Calculated properties

PBEsol predicts that a two-dimensional (2D) nanosheet of W₃Se₅S (remark: doubtful: the cell and its end members may not have kept one structure) has an energy of mixing from WS2 and WSe2 as such sheets of -0.038 meV/atom.